formula, space group, theory, remark, magnetic moment [μB per atom]
MgTiPt2, "P4/mmm, #123", r²SCAN, the magnetic order is undecided, 0.00